- monoclinic Cs₃NdSm₂Te₆ (C2/m): r2SCAN+rVV10 shifted to the HSE06 gap (remark: 4f levels left out) computed E_onset − Eg 0.76 eV, optical absorption edge at 10 μm⁻¹ (direct transitions only) 2.73 eV, direct-transition absorption coefficient α(589 nm) 0.00 per μm, ideal solar cell efficiency for a 0.5 μm thick absorber with direct absorption only 6.8 %
- orthorhombic Sr₃Fe₂N₄ (Pnna): r2SCAN shifted to the HSE06 gap computed E_onset − Eg 0.12 eV, optical absorption edge at 10 μm⁻¹ (direct transitions only) 2.56 eV, direct-transition absorption coefficient α(589 nm) 0.00 per μm, ideal solar cell efficiency for a 0.5 μm thick absorber with direct absorption only 13.8 %